DFT results

| compound | functional | remark | reaction free energy with each gas at 1 bar (200 °C) [eV] | reaction free energy with each gas at 1 bar (300 °C) [eV] | reaction free energy with each gas at 1 bar (400 °C) [eV] |
|---|---|---|---|---|---|
| the reaction Mo(PF3)6(g) + 2 SiCl4(g) + 4 H2(g) → MoSi2(s) + 6 PF3(g) + 8 HCl(g) | r2SCAN+rVV10//rev-vdW-DF2 | this method missed its lab check, putting depositions too far uphill | 3.18 | 2.02 | 0.88 |
| reaction 1/2 [RuF5]2(g) + 5/4 SiH4(g) → Ru(s) + 5/4 SiF4(g) + 5/2 H2(g) | optB88-vdW//rev-vdW-DF2 | this method missed its lab check, putting depositions too far uphill | -10.87 | -11.09 | -11.30 |